Calculated properties

formula, symmetry, functional, remark, enthalpy of formation [eV per atom]
Cu3VSe4, I-43m, DFT-LDA, doubtful: it includes the strain energy of another functional's geometry, 0.1
ZrTaC2, P4/mmm, GGA-PBE, -, -0.8
PbSb2O6-type CaSb2O6, -, GGA-PBEsol, -, -2.0
Ru3OsAl4, Im-3m, GGA-PBEsol, -, -0.6
In2GaPAs2, I-4m2, DFT-LDA, -, -0.2
TiNbN2, P-3m1, GGA-PBEsol, -, -1.6
MgZn3O4, P-43m, PBE+D3(BJ), -, -1.9
LiMgPtSn, F-43m, GGA-PBEsol, -, -0.7
TaNbC2, P-6m2, PET-MAD-S 1.6 (machine-learned potential), -, -0.6
GaScAl2N4, R-3m, r²SCAN, doubtful: it includes the strain energy of another functional's geometry, -1.3
Ca2PBr, R-3m, GGA-PBEsol, -, -1.6
HfZr2CN2, P-3m1, GGA-PBE, -, -1.6
LuTl3, Pm-3m, PET-OMAD-S (machine-learned potential), -, -0.2
TiRu3Nb2, P-3m1, MACE-MPA-0 (machine-learned potential), -, -0.4
HfRuPdSi2, I-4m2, PET-OMat-S (machine-learned potential), -, -0.7
YScGaN3, P3m1, LAK, -, -1.3